First-principles data

bilayer of GaSe-type In2SeTe (Te-In-In-Se from the bottom) on GaSe-type In2SeTe (Se-In-In-Te from the bottom) with its upper layer shifted 7/12 of the cell's long diagonal from AbbA AccA stacking, sites lettered from the bottom, anions in capitals, AbbA BaaB is at 1/3 by r2SCAN+rVV10 (remark: not checked against measurements) => relative energy with respect to AbbA BaaB stacking 17.85 meV per unit cell, interlayer distance between facing atomic planes 3.520 angstrom
bilayer of GaSe-type GaInS2 (S-In-Ga-S from the bottom) on GaSe midway between AbbA BaaB and AbbA CbbC stacking, stacking written from the bottom layer up, anion sites capitalized, lattice mismatch fully accommodated by strain by HSE06-D3(BJ) on r2SCAN+rVV10 geometries (remark: not checked against measurements; sensitive to the layer spacing, which this method didn't relax) => relative energy with respect to AbbA BaaB stacking 19.54 meV per unit cell